DFT results

We ran ωB97M-V//ωB97X-D3(BJ) on AlCl(OH)⁺ formation from gaseous AlCl2(OH)⁺ by neutral loss of Cl (remark: not checked against measurements) and found that its ΔE of dissociation at 0 K is 1.34 eV.